First-principles data

PBEsol run on Ir2NiOsTa2Zn2 (C222, orthorhombic) finished: density of states within about 0.4 eV of the Fermi level = 0.422 states/eV per atom